Zr2Fe3Si (P63/mmc), (10-10) surface, 4.3 Å film | DFT (PBEsol) | D(E) averaged from about 0.2 eV below to about 0.2 eV above E_F: 1.163 states/eV per atom | spin polarisation of the electronic states near the Fermi level: -35.87 % | largest on-site spin moment: 2.180 Bohr magnetons
Hf₃AlN (Cmcm), Ca-on-Hf substitution (Ca_Hf) (14-fold site), 16.7% Ca-doped | DFT (r2SCAN) | lattice constant a: 3.294 angstrom | cell length b: 11.44 angstrom | lattice constant c: 9.253 angstrom | ⟨d⟩ from the doped site to its 2 NNs: 2.455 angstrom | lattice volume change on a per-atom basis: 4.885 %
CaYS2 (P4/mmm), (110) surface, 5.5 Å film | hybrid DFT (HSE06) | work function: 1.99 eV
Sc3Hf2N4 (C2/m), (001) surface, 6.7 Å film | r²SCAN+SOC | computed E_gap: 0.00 eV
InGa5AlP7 (Imm2), neutral Ga vacancy (site 3 of 5), 28-atom cell, from the pure elements | hybrid DFT (HSE06) (remark: doubtful: it includes the strain energy of another functional's geometry) | defect formation energy: 5.18 eV
Mo₃B₂ (P4/mbm), Mg-on-Mo substitution (Mg_Mo) (6-fold site), 16.7% Mg-doped | SCAN+rVV10 | D(E) averaged from about 0.4 eV below to about 0.4 eV above E_F: 0.317 states/eV per atom
Pb₃O₄ (P4₂/mbc), Cr-on-Pb substitution (Cr_Pb) (6-fold site), 1-in-12 replacement | DFT (PBEsol) | substitution energy: -2.44 eV
Sc4Li2Al3Ga (Amm2) | hybrid DFT (HSE06) | computed E_gap: 0.00 eV
B1 PbS, Mg-on-Pb substitution (Mg_Pb), 1-in-16 replacement | hybrid DFT (HSE06) | substitution energy: -1.41 eV
CsNa₂Bi (R3̄m), neutral interstitial H (Hᵢ), supercell size: 32 atoms, reference: pure elements | MACE-MPA-0 (machine-learned potential) | defect formation energy: 0.15 eV
Ti₄RhCo(1 0 1) surface (P4/mmm), film thickness 11.4 Å | DFT (PBEsol) (remark: doubtful: the cell isn't fully relaxed) | work function: 3.31 eV
Ba₂HgAsBi(1 0 0) surface (Cmc2₁), film thickness 4.8 Å | DFT (PBEsol) | electron affinity (EA): 1.93 eV
Rb₂Mn₃S₄ (C2/m), neutral vacancy on the Mn sublattice (V_Mn) (site 1 of 2), 36-atom supercell | r²SCANh (remark: not the ground state) | computed largest gap near E_F: 1.515 eV | total spin magnetic moment of the cell: 53 Bohr magnetons | largest on-site spin moment: 4.394 Bohr magnetons
Hf₃ZrTaS₁₀ (P3m1), neutral vacancy on the S sublattice (V_S) (site 4 of 10), 45-atom supercell | mTASK | D(E) averaged from about 0.4 eV below to about 0.4 eV above E_F: 0.160 states/eV per atom
Ti₃Ru(1 1 0) surface (Fm3̄m), film thickness 11.0 Å | hybrid DFT (HSE06) (remark: doubtful: the cells may be in different spin or electronic states, so their differences needn't come from the stated change) | net spin moment: 0.88 Bohr magnetons per atom
LaPd₄Sn₂(1 0 0) surface (P4₂/mnm), film thickness 8.0 Å | DFT (r2SCAN) (remark: doubtful: it includes the strain energy of another functional's geometry) | surface energy σ: 1.04 J/m^2
NbV₅W₄ (P4/mmm) | BLYP | computed E_gap: 0.00 eV
PdIn6 (P4/mmm), neutral In interstitial, 28-atom cell, Pd-rich | MS-B86bl (remark: doubtful: it includes the strain energy of another functional's geometry) | defect formation energy: 0.82 eV
NiAsO4 (I41md) | r²SCAN+rVV10 | largest on-site spin moment: 0.996 Bohr magnetons
ZrRh₃B (Pm3̄m), Au-on-Rh substitution (Au_Rh), 1-in-24 replacement | DFT (PBEsol) | substitution energy: 2.51 eV
Ti₂AgAu₃Ga₂ (P4mm) | MACE-MPA-0 (machine-learned potential) | v_t (polycrystal): 1.407 km s⁻¹ | Debye temperature from elastic constants: 183.9 K
MgSc5Zn4 (P4/mmm), (110) surface, 9.3 Å film | hybrid DFT (HSE06) | computed E_gap: 0.00 eV
LaFe₂C₂ (Fddd) | DFT (PBEsol) | volume: 11.6 Å³/atom
Ba2Au5As3 (P-4m2), neutral Kr interstitial, 30-atom cell | HSEsol | D(E) averaged from about 0.4 eV below to about 0.4 eV above E_F: 0.234 states/eV per atom